First-principles data

DFT (r2SCAN) gives CaTaSbO6 [P-31c] an electrons per atom (filled shells, O 2p) of 5.0 and a band centre from the valence band top (filled shells, O 2p) of -1.82 eV. DFT (r2SCAN) gives NbVRu2Sb2 [Pm] an electrons per atom (filled shells, Sb 5s) of 1.5, a band centre from the valence band top (filled shells, Sb 5s) of -10.13 eV, an electrons per atom (filled shells, Sb 5p) of 3.4 and a band centre from the valence band top (filled shells, Sb 5p) of -3.64 eV. DFT (r2SCAN) gives ZnSi23 [Pm-3n] an electrons per atom (filled shells, Zn 3d) of 10, a band centre from the valence band top (filled shells, Zn 3d) of -6.48 eV, an electrons per atom (filled shells, Si 3p) of 2.8 and a band centre from the valence band top (filled shells, Si 3p) of -3.26 eV. r2SCAN+rVV10 gives C16H13N3O5S [P-1] an electrons per atom (filled shells, N 2p) of 3.0, a band centre from the valence band top (filled shells, N 2p) of -5.59 eV, an electrons per atom (filled shells, S 3p) of 1.5 and a band centre from the valence band top (filled shells, S 3p) of -6.15 eV. DFT (r2SCAN) gives SrScIrO6 [P312] an electrons per atom (filled shells, Sc 3d) of 1.2, a band centre from the Fermi level (filled shells, Sc 3d) of -3.16 eV, an electrons per atom (filled shells, Ir 5d) of 5.8, a band centre from the Fermi level (filled shells, Ir 5d) of -5.81 eV, an electrons per atom (filled shells, O 2p) of 4.9 and a band centre from the Fermi level (filled shells, O 2p) of -2.76 eV. r2SCAN+rVV10 predicts that BiIn2GaI6 [R3] has an electrons per atom (filled shells, Ga 4s) of 1.9, a band centre from the valence band top (filled shells, Ga 4s) of -4.09 eV, an electrons per atom (filled shells, Ga 4p) of 1.2, an electrons per atom (filled shells, I 5p) of 5.2 and a band centre from the valence band top (filled shells, I 5p) of -2.56 eV. DFT (r2SCAN) predicts that ScPd5Ga2 [I4/mmm] has an electrons per atom (filled shells, Sc 3d) of 1.7, a band centre from the Fermi level (filled shells, Sc 3d) of -2.62 eV, an electrons per atom (filled shells, Pd 4d) of 9.3, a band centre from the Fermi level (filled shells, Pd 4d) of -3.34 eV, an electrons per atom (filled shells, Ga 4s) of 1.0 and a band centre from the Fermi level (filled shells, Ga 4s) of -7.54 eV. r2SCAN+rVV10 gives CsScCl2F2 [P4/mmm] an electrons per atom (filled shells, F 2p) of 5.6 and a band centre from the valence band top (filled shells, F 2p) of -3.28 eV.